First-principles data

- extra In atom in densified amorphous SiO₂, net charge +3, mean of per-cell minimum-energy sites: DFT-r2SCAN (remark: this method missed its lab check; the glass is a bond-switching model) minimum interatomic distance to In 2.04 Å